crystal, case, theory, remark, result
O vacancy near the amorphous Al2O3/amorphous InGa3Zn2O8 interface, "in the amorphous InGa3Zn2O8, 4.9 Å away from interface 1", HSE06, one site in one model; the glass itself may hold the carrier; a lower structure may be missing; this method missed its lab check, +2/0 trap level above the valence band edge of amorphous InGa3Zn2O8 2.71 eV
O vacancy near the amorphous HfO2/amorphous InGa3Zn2O8 interface, "z = 6.3 Å into a-InGa3Zn2O8 (z = 0 at interface 2), bonding neighbors: 3 Ga, 1 Zn", TASK, one site in one model; a metastable level in HSE06; the glass itself may hold the carrier; a nearby site is lower; a lower state of another sort isn't counted; a lower structure may be missing; the same calculation in HSE06 missed its lab check, +2/+1 trap level above the valence band edge of amorphous InGa3Zn2O8 1.89 eV